Calculated properties

compound  symmetry  method  density [g/cm³]  mean distance to the nearest neighbour [Å]  lattice constant a [Å]  lattice constant c [Å]  mean distance from the Al site to its first shell of neighbours [Å]
tetragonal Ni2PtAl9  P4/mmm  PBEsol  5.409  2.672  3.863  11.43  2.781